cubic LiAg2Ge (Fm-3m) by r2SCAN (remark: not checked against measurements; the phonons aren't converged) => electron-phonon coupling constant λ 0.533, transport electron-phonon coupling constant λ_tr 0.531, logarithmic average phonon energy ω_log 7.71 meV
SiO2 on (110) silicon (model 2), O atom (bonded to 2 Si at 1.61 to 1.62 Å with an angle of 120°; 3.3 Å from the defect's centre; 0.5 Å into the amorphous SiO2 from the interface) at a Si dangling bond (backed by three Si, a centre of the Pb family) (charge -1; 1.8 Å into the Si from the interface) in a stack by r2SCAN ΔSCF on HSE06 geometries (remark: atoms' shifts narrowly missed their lab check; one small model of the interface) => core-level O 1s binding-energy shift (relative to the same atom without the defect) -0.59 eV